When La4N2Se3 [Pnnm, No. 58] is calculated with DFT-PBE, the electron effective mass is 1.06 electron masses.